First-principles data

formula & space group & theory & remark & result \\
\hline
Zr3CoSi3 & C2/m & r²SCAN & - & number of electrons in occupied 4d states per Zr atom 3.2; DOS-weighted average of E − E_F over occupied Zr 4d states -2.29 eV; number of electrons in occupied 3d states per Co atom 7.9; DOS-weighted average of E − E_F over occupied Co 3d states -2.23 eV; number of electrons in occupied 3p states per Si atom 3.0; DOS-weighted average of E − E_F over occupied Si 3p states -3.57 eV \\
Mg2SbN & R-3m & r²SCAN & - & shear modulus 41.6 GPa; Young's modulus E 106 GPa; Poisson ratio 0.28; ρ 4.59 g/cm³; inverse volume compressibility 78.1 GPa; universal anisotropy 4.0 \\
Ti2AuGa2 & P4/mbm & r²SCAN & - & product of resistivity and electron mean free path along the least favourable axis 49.6 ×10⁻¹⁶ Ω m² \\
Pd4SbTe & Cmc21 & r²SCAN & - & number of electrons in occupied 4d states per Pd atom 9.3; DOS-weighted average of E − E_F over occupied Pd 4d states -3.06 eV; number of electrons in occupied 5s states per Sb atom 1.6; DOS-weighted average of E − E_F over occupied Sb 5s states -10.24 eV; number of electrons in occupied 5p states per Sb atom 3.2; DOS-weighted average of E − E_F over occupied Sb 5p states -4.58 eV \\
C7H8BrNO & P-1 & r2SCAN+rVV10 & - & E(VB) − E(VB−1) 0.01 eV \\
ScZrMo2C3 & Cm & r²SCAN & - & electronic DOS at the Fermi energy 0.36 per eV per atom \\
Mg2Pt5Sb & Pbam & r²SCAN & - & heat of formation -0.67 eV atom⁻¹ \\
Pd2AgGa8 & C2/m & r²SCAN & - & imaginary part of the interband dielectric function at 3 eV 12; imaginary part of the interband dielectric function at 5 eV 5.3 \\
ZrP2 & I4/mcm & r²SCAN & - & hyperbolic bandwidth 0.00 eV; average imaginary part of the interband relative permittivity (800–2500 nm) 7.0 \\
WFeB2 & Amm2 & r²SCAN & metallic, and in good metals electrons carry most of the heat & Pugh's ratio B/G 1.65; v_l 6.66 km s⁻¹; S-wave velocity V_S 3.85 km s⁻¹; Debye-averaged speed of sound 4.28 km s⁻¹; Debye temperature T_D 604 K; amorphous limit of the lattice thermal conductivity 1.8 W/(m K) \\
Ba2Ag3Zn2 & C2/m & r²SCAN & - & CIELAB lightness L* 82; redness (a*) 1; colour coordinate b* 0.00; C*_ab 1 \\
Y2Ge & P-62m & r²SCAN & - & product of resistivity and electron mean free path along the least favourable axis 99.3 ×10⁻¹⁶ Ω m²; charge-current spin polarization P_j 70 % \\